Computed values

Crystal; Space group; Case; Method; Remark; Result
tetragonal K₂NiCl₄; P4/mmm; -; PBEsol+DMFT; -; "long-time d-shell moment in the paramagnet (maximum over sites) 1.833 μ_B; maximum short-time (τ = 0) d-shell moment 1.877 μ_B"
ZrWCoSi2; F222; -; PBEsol+DMFT; -; "long-time d-shell moment in the paramagnet (maximum over sites) 0.615 μ_B; maximum short-time (τ = 0) d-shell moment 1.521 μ_B; mass enhancement factor 1.523"
Cs2SrMnI2Br4; I4/mmm; -; PBEsol+DMFT; -; "long-time d-shell moment in the paramagnet (maximum over sites) 4.874 μ_B; maximum short-time (τ = 0) d-shell moment 4.887 μ_B"
MnPd2In; Fm-3m; +1.5% biaxial strain in the (001) plane, other dimensions held; PBEsol+DMFT; -; "long-time d-shell moment in the paramagnet (maximum over sites) 4.047 μ_B; maximum short-time (τ = 0) d-shell moment 4.121 μ_B"
monoclinic MgMn₅SSe₅; Cm; -; PBEsol+DMFT; not the ground state; "long-time d-shell moment in the paramagnet (maximum over sites) 4.817 μ_B; maximum short-time (τ = 0) d-shell moment 4.836 μ_B"
hexagonal Ti₃Ir₂Ga₃; P-62m; -; PBEsol+DMFT; -; "long-time d-shell moment in the paramagnet (maximum over sites) 0.057 μ_B; maximum short-time (τ = 0) d-shell moment 1.577 μ_B; mass enhancement factor 1.109"
hexagonal Ti₆AgAl; P-6m2; -; PBEsol+DMFT; -; "long-time d-shell moment in the paramagnet (maximum over sites) 0.339 μ_B; maximum short-time (τ = 0) d-shell moment 1.707 μ_B; mass enhancement factor 1.318"
VHfCN; I-4m2; on the lattice of TiHfCN; PBEsol+DMFT; -; "long-time d-shell moment in the paramagnet (maximum over sites) 0.476 μ_B; maximum short-time (τ = 0) d-shell moment 1.842 μ_B; mass enhancement factor 1.496"
MoIr; P4/mmm; on the lattice of VIr; PBEsol+DMFT; -; "long-time d-shell moment in the paramagnet (maximum over sites) 0.044 μ_B; maximum short-time (τ = 0) d-shell moment 1.736 μ_B; mass enhancement factor 1.073"
CsCl-type MnPd; -; +2% biaxial strain in the (110) plane, other dimensions held; PBEsol+DMFT; not the ground state; "long-time d-shell moment in the paramagnet (maximum over sites) 4.018 μ_B; maximum short-time (τ = 0) d-shell moment 4.089 μ_B"
VAl; P21/m; -; PBEsol+DMFT; -; "long-time d-shell moment in the paramagnet (maximum over sites) 0.288 μ_B; maximum short-time (τ = 0) d-shell moment 1.905 μ_B; mass enhancement factor 1.337"
hexagonal TaMo₂C; P6₃/mmc; -; PBEsol+DMFT; -; "long-time d-shell moment in the paramagnet (maximum over sites) 0.074 μ_B; maximum short-time (τ = 0) d-shell moment 1.736 μ_B; mass enhancement factor 1.049"